{"compound": "amorphous InZnO_x (In/Zn = 2/1)", "system": "O atom (bonded to 3 In and 1 Zn; 3.81 Å from the defect) at two interstitial H from a split H2 (charge 0; as one H on metal and a hydroxyl; the metals nearest to either H are Zn at 1.6 Å, Zn at 1.7 Å, In at 2.6 Å, Zn at 2.6 Å and In at 2.6 Å)", "method": "LAK on r2SCAN geometries", "remark": "such values missed their lab check; a learned potential made the glass", "oxygen-17 quadrupolar coupling C_Q [MHz]": -2.60}
{"compound": "amorphous GaZnO_x (Ga/Zn = 5/1)", "system": "O atom (bonded to 2 Ga and 1 Zn; 3.24 Å from the defect) at an O vacancy (charge +2; the missing O was bonded to 2 Ga and 1 Zn; nearest metals Ga at 1.8 Å, Zn at 2.4 Å, Ga at 2.5 Å, Ga at 3.2 Å and Ga at 3.5 Å)", "method": "HSE06 on r2SCAN geometries", "remark": "such values missed their lab check; a learned potential made the glass", "oxygen-17 quadrupolar coupling C_Q [MHz]": 4.80}
{"compound": "a-InGaZnO (In:Ga:Zn = 2:1:3)", "system": "O atom (bonded to 1 In, 1 Ga and 2 Zn; to 1 In, 1 Ga and 1 Zn without the defect; 3.12 Å from the defect) at an O vacancy holding two H (charge +2; as one H on metal and a hydroxyl; the missing O was bonded to 1 Ga and 3 Zn; nearest metals Zn at 1.9 Å, Zn at 2.0 Å, Zn at 2.3 Å, Ga at 3.1 Å and Zn at 3.4 Å)", "method": "r2SCAN", "remark": "such values missed their lab check; a learned potential made the glass", "oxygen-17 quadrupolar coupling C_Q [MHz]": -3.64, "quadrupole asymmetry parameter η": 0.85}
{"compound": "a-InGaZnO (In:Ga:Zn = 3:2:1)", "system": "O atom (bonded to 4 In; 3.91 Å from the defect) at interstitial H (charge -1; as a hydroxyl; nearest metals Ga at 2.4 Å, In at 2.5 Å, In at 2.8 Å, In at 3.0 Å and In at 3.6 Å)", "method": "LAK on r2SCAN geometries", "remark": "such values missed their lab check; a learned potential made the glass; it may ionize in a larger cell; metals trap two of the electrons, and in HSE06 such forms are almost never as stable as charge +1", "oxygen-17 quadrupolar coupling C_Q [MHz]": -1.42}
{"compound": "InGaZnO₄ in the amorphous phase", "system": "O atom (bonded to 3 Ga; to 1 In and 2 Ga without the defect; 3.70 Å from the defect) at an O vacancy with one H 3.4 Å away (charge -1; as H on metal; the missing O was bonded to 3 In and 1 Ga; the metals nearest to the vacant site are Ga at 1.5 Å, Zn at 1.9 Å, Ga at 2.2 Å, Zn at 3.2 Å and Ga at 3.3 Å)", "method": "r2SCAN", "remark": "such values missed their lab check; a learned potential made the glass; metals trap two of the electrons, and in HSE06 such forms are almost never as stable as charge +1", "oxygen-17 quadrupolar coupling C_Q [MHz]": 4.51, "quadrupole asymmetry parameter η": 0.34}
{"compound": "a-InGaZnO (In:Ga:Zn = 1:3:6)", "system": "O atom (bonded to 1 In and 3 Zn; 3.83 Å from the defect) at interstitial H (charge +1; as a hydroxyl; nearest metals Zn at 2.3 Å, Zn at 2.4 Å, Ga at 2.5 Å, Zn at 2.6 Å and Ga at 2.7 Å)", "method": "LAK on r2SCAN geometries", "remark": "such values missed their lab check; a learned potential made the glass; the sign means little, as η is near 1", "oxygen-17 quadrupolar coupling C_Q [MHz]": -2.79}
{"compound": "amorphous InZnO_x (In/Zn = 5/1)", "system": "O atom (bonded to 4 In; 2.92 Å from the defect) at an O vacancy holding one H (charge +1; as H on metal; the missing O was bonded to 3 In; nearest metals In at 2.1 Å, In at 2.3 Å, In at 2.4 Å, Zn at 3.1 Å and In at 3.8 Å)", "method": "HSE06 on r2SCAN geometries", "remark": "such values missed their lab check; a learned potential made the glass", "oxygen-17 quadrupolar coupling C_Q [MHz]": 1.31}
{"compound": "amorphous InGaO_x (In/Ga = 2/1)", "system": "O atom (bonded to 4 In; 2.90 Å from the defect) at interstitial H (charge +1; as a hydroxyl; nearest metals In at 2.5 Å, In at 2.7 Å, In at 2.7 Å, In at 2.8 Å and In at 2.9 Å)", "method": "HSE06 on r2SCAN geometries", "remark": "such values missed their lab check; a learned potential made the glass", "oxygen-17 quadrupolar coupling C_Q [MHz]": 2.02}
{"compound": "amorphous InGaO_x (In/Ga = 1/5)", "system": "O atom (bonded to 1 In and 3 Ga; 3.60 Å from the defect) at an O vacancy (charge +2; the missing O was bonded to 1 In and 2 Ga; nearest metals Ga at 2.2 Å, Ga at 2.4 Å, Ga at 2.8 Å, Ga at 2.8 Å and In at 2.9 Å)", "method": "LAK on r2SCAN geometries", "remark": "such values missed their lab check; a learned potential made the glass", "oxygen-17 quadrupolar coupling C_Q [MHz]": -1.65}
{"compound": "amorphous In-Ga-Zn oxide (In:Ga:Zn = 1:2:1)", "system": "O atom (bonded to 1 In and 2 Ga; 2.12 Å from the defect) at interstitial H (charge +1; as a hydroxyl; nearest metals Ga at 2.4 Å, Zn at 2.6 Å, Ga at 2.7 Å, Ga at 3.3 Å and In at 3.4 Å)", "method": "HSE06 on r2SCAN geometries", "remark": "such values missed their lab check; a learned potential made the glass; the sign means little, as η is near 1", "oxygen-17 quadrupolar coupling C_Q [MHz]": -4.10}
{"compound": "amorphous Ga2O3", "system": "O atom (bonded to 4 Ga; 3.75 Å from the defect) at an O vacancy holding two H (charge +2; as one H on metal and a hydroxyl; the missing O was bonded to 3 Ga; nearest metals Ga at 1.7 Å, Ga at 2.1 Å, Ga at 2.9 Å, Ga at 3.3 Å and Ga at 3.4 Å)", "method": "r2SCAN", "remark": "such values missed their lab check; a learned potential made the glass; the sign means little, as η is near 1", "oxygen-17 quadrupolar coupling C_Q [MHz]": -2.58, "quadrupole asymmetry parameter η": 0.98}
{"compound": "a-InGaZnO (In:Ga:Zn = 2:3:1)", "system": "O atom (bonded to 2 Ga and 1 Zn; 2.38 Å from the defect) at an O vacancy (charge 0; the missing O was bonded to 2 In and 1 Ga; nearest metals Ga at 1.5 Å, In at 2.4 Å, In at 2.5 Å, Zn at 2.9 Å and Ga at 2.9 Å)", "method": "HSE06 on r2SCAN geometries", "remark": "such values missed their lab check; a learned potential made the glass", "oxygen-17 quadrupolar coupling C_Q [MHz]": 5.52}
{"compound": "amorphous InZnO_x (In/Zn = 1/5)", "system": "O atom (bonded to 4 Zn; 2.59 Å from the defect) at an O vacancy holding one H (charge -1; as H on metal; the missing O was bonded to 4 Zn; nearest metals Zn at 1.7 Å, Zn at 1.8 Å, Zn at 1.9 Å, Zn at 2.1 Å and Zn at 3.2 Å)", "method": "LAK on r2SCAN geometries", "remark": "such values missed their lab check; a learned potential made the glass; it may ionize in a larger cell; metals trap two of the electrons, and in HSE06 such forms are almost never as stable as charge +1; the sign means little, as η is near 1", "oxygen-17 quadrupolar coupling C_Q [MHz]": -2.18}
{"compound": "a-InGaZnO (In:Ga:Zn = 1:3:2)", "system": "O atom (bonded to 3 Ga; 3.49 Å from the defect) at interstitial H (charge +1; as a hydroxyl; nearest metals Ga at 2.3 Å, Zn at 2.4 Å, Zn at 2.4 Å, Ga at 2.7 Å and Zn at 2.7 Å)", "method": "LAK on r2SCAN geometries", "remark": "such values missed their lab check; a learned potential made the glass", "oxygen-17 quadrupolar coupling C_Q [MHz]": 5.33}
{"compound": "amorphous InZnO_x (In/Zn = 1/3)", "system": "O atom (bonded to 2 In and 2 Zn; to 2 In and 1 Zn without the defect; 3.79 Å from the defect) at an O vacancy with one H 3.7 Å away (charge -1; as H on metal; the missing O was bonded to 4 Zn; the metals nearest to the vacant site are Zn at 1.3 Å, Zn at 1.7 Å, Zn at 1.7 Å, Zn at 2.8 Å and In at 3.3 Å)", "method": "LAK on r2SCAN geometries", "remark": "such values missed their lab check; a learned potential made the glass; it may ionize in a larger cell; metals trap two of the electrons, and in HSE06 such forms are almost never as stable as charge +1; includes a lasting rearrangement of the glass", "oxygen-17 quadrupolar coupling C_Q [MHz]": 3.37}
{"compound": "amorphous GaZnO_x (Ga/Zn = 2/1)", "system": "O atom (bonded to 2 Ga and 1 Zn; 3.20 Å from the defect) at an O vacancy (charge +2; the missing O was bonded to 2 Ga and 1 Zn; nearest metals Zn at 2.6 Å, Zn at 3.0 Å, Ga at 3.1 Å, Ga at 3.2 Å and Ga at 3.6 Å)", "method": "LAK on r2SCAN geometries", "remark": "such values missed their lab check; a learned potential made the glass", "oxygen-17 quadrupolar coupling C_Q [MHz]": 5.23}
{"compound": "a-InGaZnO (In:Ga:Zn = 4:1:1)", "system": "O atom (bonded to 2 In, 1 Ga and 1 Zn; 3.42 Å from the defect) at interstitial H (charge -1; as a hydroxyl; nearest metals Zn at 2.4 Å, In at 2.5 Å, Zn at 2.7 Å, In at 2.8 Å and In at 3.0 Å)", "method": "HSE06 on r2SCAN geometries", "remark": "such values missed their lab check; a learned potential made the glass; it may ionize in a larger cell; metals trap two of the electrons, and in HSE06 such forms are almost never as stable as charge +1", "oxygen-17 quadrupolar coupling C_Q [MHz]": 2.80}
{"compound": "amorphous In-Ga oxide (In:Ga = 3:1)", "system": "O atom (bonded to 3 In and 1 Ga; 2.44 Å from the defect) at interstitial H (charge -1; as H on metal; nearest metals In at 1.9 Å, In at 1.9 Å, In at 2.4 Å, In at 3.1 Å and In at 3.2 Å)", "method": "r2SCAN", "remark": "such values missed their lab check; a learned potential made the glass; usually not the lowest form at this charge", "oxygen-17 quadrupolar coupling C_Q [MHz]": -3.67, "quadrupole asymmetry parameter η": 0.31}
{"compound": "a-InGaZnO (In:Ga:Zn = 10:1:1)", "system": "O atom (bonded to 3 In and 1 Zn at 2.13 to 2.27 Å), quenched structure 6, no defects", "method": "r2SCAN", "remark": "such values missed their lab check; a learned potential made the glass", "oxygen-17 quadrupolar coupling C_Q [MHz]": 2.79, "quadrupole asymmetry parameter η": 0.84}
{"compound": "a-InGaZnO (In:Ga:Zn = 1:1:2)", "system": "O atom (bonded to 1 Ga and 3 Zn; 2.91 Å from the defect) at an O vacancy with one H 2.1 Å away (charge -1; as H on metal; the missing O was bonded to 2 Ga and 1 Zn; the metals nearest to the vacant site are Ga at 1.4 Å, Ga at 1.4 Å, Zn at 2.1 Å, In at 3.1 Å and Zn at 3.1 Å)", "method": "r2SCAN", "remark": "such values missed their lab check; a learned potential made the glass; metals trap two of the electrons, and in HSE06 such forms are almost never as stable as charge +1", "oxygen-17 quadrupolar coupling C_Q [MHz]": 2.32, "quadrupole asymmetry parameter η": 0.74}
{"compound": "a-InGaZnO (In:Ga:Zn = 1:1:4)", "system": "O atom (bonded to 1 In, 1 Ga and 1 Zn at 1.82 to 2.07 Å), quenched structure 5, no defects", "method": "r2SCAN", "remark": "such values missed their lab check; a learned potential made the glass", "oxygen-17 quadrupolar coupling C_Q [MHz]": 4.90, "quadrupole asymmetry parameter η": 0.51}
{"compound": "amorphous InZnO_x (In/Zn = 1/2)", "system": "O atom (bonded to 1 In and 3 Zn at 1.91 to 2.22 Å), quenched structure 5, no defects", "method": "HSE06 on r2SCAN geometries", "remark": "such values missed their lab check; a learned potential made the glass", "oxygen-17 quadrupolar coupling C_Q [MHz]": 2.09}
{"compound": "a-InGaZnO (In:Ga:Zn = 1:4:1)", "system": "O atom (bonded to 3 Ga; 3.88 Å from the defect) at an O vacancy holding two H (charge 0; as two H on metals; the missing O was bonded to 1 In, 1 Ga and 1 Zn; nearest metals Ga at 1.7 Å, Zn at 2.1 Å, In at 2.3 Å, Ga at 3.3 Å and Ga at 3.7 Å)", "method": "r2SCAN", "remark": "such values missed their lab check; a learned potential made the glass", "oxygen-17 quadrupolar coupling C_Q [MHz]": 4.82, "quadrupole asymmetry parameter η": 0.82}
{"compound": "amorphous InGaO_x (In/Ga = 1/1)", "system": "O atom (bonded to 1 In and 3 Ga; to 1 In and 2 Ga without the defect; 2.33 Å from the defect) at interstitial H (charge -1; as H on metal; nearest metals Ga at 1.5 Å, Ga at 1.7 Å, Ga at 2.9 Å, In at 3.0 Å and In at 3.3 Å)", "method": "r2SCAN", "remark": "such values missed their lab check; a learned potential made the glass; usually not the lowest form at this charge", "oxygen-17 quadrupolar coupling C_Q [MHz]": 5.12, "quadrupole asymmetry parameter η": 0.10}